When an O atom (bonded to 4 In at 2.13 to 2.30 Å) in amorphous multicomponent oxide with In, Ga and Zn cations in a mole ratio of 10:1:1 (non-defective cell, melt-quench realization 5) is calculated with LAK on r²SCAN geometries (remark: such values missed their lab check; a learned potential made the glass), the quadrupole coupling C_Q of ¹⁷O is -2.20 MHz.

We ran PBEsol on r²SCAN geometries on In at an interstitial site (Inᵢ) in Ni₂Si (nickel silicide) (Pnma) (remark: not checked against measurements; it pushes an atom of Si off its site) and found that its solution energy (against bulk In) is 5.03 eV.

We ran DFT-PBEsol on the band of the Zn-C stretch of CH2 bonded to C and Zn (one mode per cell) at the reacting site after the step ZnEt2 → ZnEt* + Et* on bare Rh(111) (1.0 nm² cell) (remark: such values missed their lab check in r2SCAN+rVV10; the product may have lower forms) and found that its harmonic wavenumber is 502 cm-1.

When breaking of the Si–O bond (Si(OH)₂-O in ring Si(OH)₂O(SiH₂O)₃, cluster model of SiO₂) by HF in aqueous solution (with 3 extra explicit water molecules and 1 M etchant, via an associative route) is calculated with ωB97M-V/C-PCM//B3LYP-D4 (remark: this method missed its lab check; the change with temperature is unreliable), the log10 of the Eyring rate per bond in s⁻¹ (80 °C, 1 mol/L of etchant) is 0.7.

We ran LC-ωPBE-D3(BJ)/SMD//B3LYP-D4 on the aqueous cleavage of the Ge-O bond of Ge(OH)3-OSiH3 (a cluster model of SiGe's oxide) by OH⁻ (2 further explicit waters, etchant at 1 mol/L, associative path) (remark: this method missed its lab check) and found that its Gibbs energy barrier at 25 °C (largest rise from the reactants or any minimum reached first) is 38.3 kJ/mol and its log10 of the Eyring rate per bond in s⁻¹ (25 °C, 1 mol/L of etchant) is 6.1.

When the etch step (*NH)(*O)SiF2 + H2O(g) → (*NH)SiF2(OH) + *OH (H2O breaking the Si-O back bond; once the site has reacted with 1 HF) on non-crystalline Si₂N₂O with functional groups at areal densities of 1.7 nm⁻² (NH₂), 3.4 nm⁻² (OH) and 3.4 nm⁻² (NH) (at the Si whose 1.62 Å bond ruptures, initially bound to F at 1.58 and 1.60 Å, O at 1.62 Å and N at 1.68 Å, lateral cell area 1.18 nm²) is calculated with transition-state theory on RPBE//r²SCAN+rVV10 (remark: r2SCAN+rVV10 missed its lab check on barriers; a higher saddle may lie on the way; its edge-sharing tetrahedra may be unusually reactive; one patch of a glass that a learned potential made; one site of one small amorphous model; the surface is metastable, as it has a lower form), the log10 of the rate constant of crossing the barrier in s⁻¹ (from the adsorbed state, 25 °C) is -19.7 and the log10 of the rate constant of crossing the barrier in s⁻¹ (from the adsorbed state, 250 °C) is -6.1.

When an O atom (bonded to H and C, and to Ti of the surface) of intact adsorbed BuOH on hydroxylated anatase TiO2(001), with 4.7 terminal OH per nm² (coverage 0.78 per nm²) is calculated with r²SCAN on r²SCAN+rVV10 geometries (remark: the real surface's full reconstruction is left out), the Bader charge of O (ground state) is -1.23 e, the Bader charge of O (with the core hole, counting its charge) is -0.79 e and the adsorbate's gain of Bader electrons with the core hole (which overstates the charge transfer) is 0.16.

We ran HSE06 on r²SCAN geometries on α-Ga₂O₃ (R-3c) doped with Sn on 6.25% of the Ga sites (2.6×10²¹ cm⁻³) (periodic dopants in charge state q = 0, undoped lattice parameters from r2SCAN, w/o SOC) (remark: not checked against measurements) and found that its band velocity relative to the undoped band's (corrected for the array's band folding, at the Fermi surface) is 1.02, its spectral weight kept by the unfolded band (at the Fermi surface) is 79 %, its share of the band on Sn (at the Fermi surface) is 18 % and its share of the band on the replaced atom before doping (at the Fermi surface) is 3.2 %.

When the third transition state in the aqueous cleavage of the Si-O bond of Si(NH2)2(OH)-OSiH3 (a cluster model of silicon oxynitride) by water (helped by NH3) (3 further explicit waters, etchant at 1 mol/L, associative path; at this point: 2 H transfers) is calculated with ωB97M-V/SMD//B3LYP-D4, the Si-O Wiberg bond order (bond to the leaving group) is 0.66, the intrinsic atomic orbital charge on the central Si is 1.82 e and the intrinsic atomic orbital charge on the leaving O is -1.02 e.

We ran rev-vdW-DF2 on the sublimation ZnBr2(s) → ZnBr2(g) (framework structure, space group I41/acd, 16 formula units per primitive cell) (remark: this method missed its lab check on differences between like compounds; probably too high, as the crystal has no thermal expansion or disorder) and found that its sublimation entropy at 298 K and 1 bar is 166 J/(mol K).

We ran RPBE on a single W adatom on Cu(100) with Au in a quarter of its top layer (remark: the same calculation in r2SCAN+rVV10 missed its lab check on metal adatoms; a lower site may have been missed; the adatom is metastable, as it's lower once it enters or rearranges the surface; the adatom is partly embedded, or the surface buckles under it; functionals disagree on its spin; the added element's arrangement is assumed) and found that its adsorption energy from the free atom (negative if bound) is -2.872 eV.

We ran ωB97X-D3(BJ) on the gas-phase ligand exchange Cu(iPr-amd) + SiH2Cl2 → CuH + SiHCl2N(C(CH3)(NCH(CH3)2))(CH(CH3)2) (iPr-amd: N,N'-diisopropylacetamidinate) and found that its Cu-H distance (new bond in the first product) is 1.49 Å, its Cu-H Mayer bond order (new bond in the first product) is 1.02 and its Hirshfeld charge on the Cu in the first product is 0.20 e.

We ran hybrid DFT (HSE06) on Al₂O₃/GaN(0001) with Ca_Ga near the interface (3.3 Å deep in GaN, interface 1, Ga-face (0001) GaN/Al₂O₃) (remark: one site in one model; involves a charge at which the stack's own anions bond to each other; this method missed its lab check) and found that its transition level above valence band of GaN (+1/-1) is 0.78 eV.

We ran DD-r²SCAN on a Si–H defect pair (Si(C)–Hᵢ) in 4H-SiC (C k-site, spin moment 1 μB at q = 0, 0 μB at q = -1, not the ground-state structure at q = 0 but a metastable one) (remark: one charge is never the lowest (negative U)) and found that its transition level above valence band (0/-1) is 1.62 eV and its transition level below conduction band (0/-1) is 1.89 eV.

We ran optB88-vdW//rev-vdW-DF2 on the reaction Zr(CH3NCH2)* → Zr* + CH3NCH2* on Al-terminated D023-ZrAl3(110) (remark: the same calculation in rev-vdW-DF2 missed its lab check) and found that its activation barrier from the adsorbed reactant is 1.14 eV.

We ran rev-vdW-DF2 on SiH₂Cl₂* decomposition to SiH₂Cl* + Cl* over Co/Si-terminated CoSi(100) with 13.7 atoms/nm² of predeposited silicon (in-plane cell area 1.17 nm²) and found that its Si-Cl distance in the transition state (breaking bond) is 2.31 Å, its magnitude of the transition state's imaginary frequency (rigid slab) is 131 cm-1, its net Bader charge on the adsorbate in the transition state is -0.25 e and its zero-point correction to the forward barrier is -0.03 eV.

When an O atom (bonded to 2 Si at 1.59 to 1.70 Å with an angle of 161°; 2.4 Å from the defect's centre; 0.4 Å into the Si0.75Ge0.25 from the interface) at a Ge vacancy (charge 0; 2.1 Å into the Si0.75Ge0.25 from the interface) in a stack of SiO₂ on the (001) surface of Si₀.₇₅Ge₀.₂₅ constrained in plane to the silicon lattice is calculated with r²SCAN ΔSCF on HSE06 geometries (remark: atoms' shifts narrowly missed their lab check; one small model of the interface; the alloy is an ordered stand-in), the core-level O 1s binding-energy shift (relative to the same atom without the defect) is -0.82 eV.

We ran rev-vdW-DF2 on the dissociation of adsorbed CHOH into adsorbed HCO and H on Si/Ti-terminated C54 TiSi₂(131) (a < b < c setting) (remark: not checked against measurements) and found that its reaction energy (each species adsorbed separately) is -0.80 eV.

We ran ωB97M-V//r²SCAN+rVV10 on the etch step F2(g) → F (on a further Si) + F (on its neighbour Si), with the surface's Si-Si and Si-Si parted, and Si-Si formed (the first reaction of F2 near the Si-Si back bond of (*Si)2(*SiH)SiH) on Si(100)-(2×1), with one H on each dimer atom (1.18 nm² cell) (remark: not checked against measurements) and found that its reaction energy (from the separated reactants to the product) is -6.11 eV.

When W diffusion via vacancies in intermetallic RhAl (Pm3̄m) (substitutional on the Rh site, paired with a Rh vacancy, chemical potentials limited by the elemental phases or spontaneous vacancy formation, competing compounds neglected) is calculated with DFT (r2SCAN) (remark: this method missed its lab check; diffusion in real samples may be far faster), the activation energy of diffusion with equilibrium vacancies (Rh-rich) is 5.57 eV and the activation energy of diffusion with equilibrium vacancies (Al-rich) is 3.79 eV.

When gaseous PMe2(NEtMe) (name: (ethylmethylamino)dimethylphosphine) is calculated with G0W0@ωB97X-D3(BJ)//ωB97X-D3(BJ), the binding energy of occupied level 13 (counted from the highest, with levels of like energy grouped) is 15.9 eV, the binding energy of occupied level 14 (counted from the highest, with levels of like energy grouped) is 17.6 eV and the binding energy of occupied level 15 (counted from the highest, with levels of like energy grouped) is 20.0 eV.

We ran LAK on r²SCAN geometries on a Ga atom (bonded to 4 O; 2.87 Å from the defect) at interstitial H (charge -1; as a hydroxyl; nearest metals Ga at 2.4 Å, In at 2.8 Å, Ga at 2.9 Å, Ga at 3.1 Å and Ga at 3.4 Å) in amorphous In-Ga oxide (In:Ga = 1:2) (remark: such values missed their lab check; a learned potential made the glass; metals trap two of the electrons, and in HSE06 such forms are almost never as stable as charge +1) and found that its quadrupole coupling C_Q of ⁷¹Ga is -21.4 MHz.

When gaseous GeH2(CH2CH3)2 is calculated with ωB97X-D3(BJ), the dipole moment is 0.77 D.

We ran optB88-vdW on rev-vdW-DF2 geometries on an ordered monolayer of the thiol C6HF5S (R-SH → RS* + ½ H2, R = pentafluorophenyl) on pristine (0001) facet of Ru (surface density 2.65 molecules per nm², 1 in each cell) (remark: not checked against measurements; noisy by about 0.05 eV) and found that its work function of the uncoated surface is 5.33 eV.